First-principles data

ωB97M-V//r²SCAN+rVV10 run on bare bixbyite In2O3(111), reaction In* + SiCl4(g) → [1 Si in In's place, with 1 Cl adsorbed]* + InCl3(g) at a top In atom (originally bonded to 5 O), 1.78 nm² cell (remark: not checked against measurements) finished: reaction energy ΔE of the surface conversion = -2.10 eV
r²SCAN-D4//ωB97X-D3(BJ) run on the gas-phase dissociative electron attachment e⁻ + PH2(SMe) → PH2 + SMe⁻ (remark: not checked against measurements) finished: Eth (thermochemical, 0 K) = 0.89 eV
HSE06 run on zincblende SiGe (F-43m, No. 216), Y_Si center, an ordered alloy, net spin 1 μB at charge 0 and 0 μB at charge -1 finished: (0/-) defect level above the top of the valence band = 0.32 eV, (0/-) defect level below the bottom of the conduction band = 0.77 eV
HSE06 on r²SCAN geometries run on amorphous InGaZnO4, In atom (bonded to 5 O; to 6 O without the defect; 2.37 Å from the defect) at an O vacancy (charge +2; the missing O was bonded to 3 In and 1 Ga; nearest metals In at 2.2 Å, Ga at 2.4 Å, In at 2.4 Å, In at 2.6 Å and Ga at 3.4 Å) (remark: such values missed their lab check, which had only other elements; a learned potential made the glass) finished: nuclear quadrupole interaction constant C_Q(¹¹⁵In) = 116 MHz
rev-vdW-DF2 run on step Hf(HN(CH3)2)(NH2)* → Hf(NH2)* + HN(CH3)2* on the Hf/N-terminated HfN(100) surface (remark: this method missed its lab check; the program warned about an electronic state; no saddle, as the path falls straight to the products) finished: top of the proposed energy profile, referenced to the adsorbed reactant = 0.73 eV
r²SCAN+rVV10//rev-vdW-DF2 run on reaction RhO(cod)* → Rh(cod)* + O* on Rh(111), cod: 1,5-cyclooctadiene (remark: this method puts whole depositions too far uphill; the slab's lower magnetic state isn't used) finished: ΔE of reaction with adsorbates at infinite separation = -0.12 eV
RPBE//rev-vdW-DF2 run on *SiFI2 → *SiI2 + *F on t-MoSi2(112) (tetragonal phase, Si-terminated) (remark: only an estimate, as no saddle converged) finished: activation energy from the adsorbed reactant = 0.53 eV
LC-ωPBE-D3(BJ)/SMD//B3LYP-D4 run on Si–N bond scission by NH4⁺/HF2⁻ in water for the Si(NH2)3-NHSiH3 cluster model of silicon nitride, 3 further explicit waters, etchant at 1 mol/L, its parts already together, associative path (remark: this method missed its lab check) finished: Gibbs free energy of the product complex relative to the separated reactants at 25 °C = -54.8 kJ mol⁻¹
harmonic transition-state theory on RPBE//rev-vdW-DF2 run on the reaction Mo(CO)6* + O* → Mo(CO)5* + CO2* on Mo(110) (remark: a lower path, on which other bonds change too, may exist) finished: log10 of the forward rate constant in site⁻¹ s⁻¹ at 200 °C and unit coverages = -2.5, log10 of the forward rate constant in site⁻¹ s⁻¹ at 300 °C and unit coverages = 0.3, log10 of the forward rate constant in site⁻¹ s⁻¹ at 400 °C and unit coverages = 2.3, log10(k_rev/s⁻¹) at 300 °C, per site at unit coverages = 7.4
PBE0-D3(BJ)//ωB97X-D3(BJ) run on gas-phase dissociation ZrMe(OMe) → Zr(OMe) + CH3 (remark: not checked against measurements; a ground state's spin is unsure) finished: bond cleavage energy at 0 K = 2.97 eV
r²SCAN-D4/SMD//B3LYP-D4 with no outer waters run on aqueous conversion of [SbF(OH)4]²⁻ (distorted square pyramidal, singlet) to [SbOF(OH)2]²⁻ (seesaw, singlet), balanced by liquid water (remark: not checked against measurements) finished: ΔG°(25 °C) = 3.6 kJ mol⁻¹
rev-vdW-DF2//r²SCAN+rVV10 run on a-Si3N4 with 4.3 NH2/nm² and 4.3 NH/nm², reaction CH3O3S* + H* → MeSO3H at a full inhibitor layer of methanesulfonic acid (bound by MeSO3H + NH2* → CH3SO3* + NH3; 3.4 per nm²), 1.16 nm² cell (remark: r2SCAN+rVV10 missed its lab check on layers' densities and losses; its edge-sharing tetrahedra may be unusually reactive; one patch of a glass that a learned potential made; the slab has a lower form) finished: reaction energy with products adsorbed = 2.95 eV, reaction energy with products at infinite separation = 4.01 eV, gaseous product desorption energy = 1.06 eV
PBE0-D3(BJ)//ωB97X-D3(BJ) run on the reactant complex of the gas-phase oxidative addition Ru(dmbd)(CO)2 + Si2H6 → Ru(SiH3)2(dmbd)(CO)2, singlet; dmbd: 2,3-dimethylbutadiene (remark: not checked against measurements) finished: enthalpy minus the summed enthalpies of the isolated reactants, all at 298 K = -117.0 kJ mol⁻¹
LAK run on ZrBe2 (P6/mmm), r2SCAN structure (remark: the lattice has imaginary phonons at 295 K in one or more functionals) finished: average carrier speed at the Fermi level = 5.13 ×10⁵ m/s
CCSD(T)//ωB97X-D3(BJ) run on the gas-phase dissociative electron attachment e⁻ + GaH3(NMe3) → GaH2(NMe3) + H⁻ (remark: not checked against measurements) finished: Eth (thermochemical, 0 K) = 2.87 eV
B2GP-PLYP-D3(BJ)//ωB97X-D3(BJ) run on gas-phase dissociation AlMe(OAc) → Al(OAc) + CH3 (remark: not checked against measurements) finished: bond cleavage energy at 0 K = 1.85 eV
r²SCAN+rVV10 run on butanal adsorbed on α-cristobalite SiO2(101) with 4.9 single silanols per nm², coverage 0.61 per nm², intact (remark: at best metastable, as a reacted form is lower in r2SCAN+rVV10) finished: min. d(H···O), H-bond with surface O-H as the donor = 1.73 Å, largest change in d(C–O) from the free to the adsorbed molecule = 0.015 Å, largest C-C bond length change, adsorbed minus free molecule = -0.013 Å, largest change in d(C–H) from the free to the adsorbed molecule = -0.013 Å
LDA run on 0°-aligned BN/BN bilayer (bottom layer Ab, top layer Bc), at +2% biaxial strain, sites lettered from the bottom, anions in capitals (remark: not checked against measurements) finished: E_VBM − E_vac (top side) = -6.049 eV, CBM energy referenced to the top-surface vacuum level = -1.840 eV
r²SCAN+rVV10 run on polar orthorhombic (space group No. 29) Hf0.5Zr0.5O2 co-substituted with La (12.5% of cation sites) and Ce (6.25% of cation sites) plus compensating O-site vacancies (3.12% of O sites), stress-free, one quasi-random Hf13Zr13La4Ce2O62 cell, single domain, axis 1 the long one and 3 along the polarization as counted from fluorite (remark: not checked against measurements; the polar phase is strongly distorted) finished: C44 = 75 GPa, C55 = 66 GPa, C66 = 84 GPa
r²SCAN (VASP) run on boron monoarsenide (BAs) (F-43m, No. 216), Bi on As's site at the coherent twin boundary on (111), a rotation twin, charge 0, relative to its site in the bulk (remark: not checked against measurements) finished: E_site at d = 1.1 Å from the fault center (cation-face side, hexagonal layer) = -0.104 eV, relative energy of the site in a cubic-stacked layer 1.7 Å from the fault centre towards the anion-terminated face = -0.026 eV, site energy at 3.8 Å from the fault center toward the cation face (cubic stacking) = 0.004 eV, relative energy of the site in a cubic-stacked layer 4.5 Å from the fault centre towards the anion-terminated face = 0.001 eV, site energy at 6.6 Å from the fault center toward the cation face (cubic stacking) = 0.000 eV
rev-vdW-DF2 run on an adlayer of atomic F on N-terminated ε-TaN(10-11), 1.12 nm² cell (remark: not checked against measurements; the surface itself rearranges; at best metastable in rev-vdW-DF2; lies above a mixture of thinner and denser layers in rev-vdW-DF2; may be far too high, as forms that rebuild the surface were set aside) finished: integral formation energy per adsorbate at 18.8 nm⁻², referred to gaseous F2 = -3.55 eV
r²SCAN+rVV10 run on MFM capacitor at 0 V (ferroelectric: tetragonal P4mm PbTiO3 (001), both electrodes: Pt (001)), 17 cation planes thick, ending in TiO2, fcc Pt strained to fit the film, abrupt single-domain model, with Nb in place of all the outermost cations at its top interface, polarized away from the top interface (remark: not checked against measurements) finished: out-of-plane electric field E_film (negative if opposed to the polarization P) = 0.5 MV/cm
ωB97M-V/C-PCM//B3LYP-D4 run on aqueous oxidation of the Si-Si bond of Si(SiH3)(PH2)(OH)-SiH3 (a cluster model of silicon with phosphorus) by H2O2, 3 further explicit waters, etchant at 1 mol/L, multistep oxidation (remark: this method missed its lab check; the change with temperature is unreliable) finished: per-bond log10 TST rate (rate in s⁻¹) for 1 M etchant at T = 80 °C = -6.1
scalar-relativistic r²SCAN run on pair of neutral F and Al atoms in vacuum, lowest electronic state found, spin-unrestricted finished: ⟨S²⟩ value at R = 0.1 Å = 2.40, ⟨S²⟩ value at R = 0.125 Å = 2.00, ⟨S²⟩ value at R = 0.15 Å = 2.01, ⟨S²⟩ value at R = 0.2 Å = 2.01, ⟨S²⟩ value at R = 0.25 Å = 2.02, ⟨S²⟩ value at R = 0.3 Å = 2.02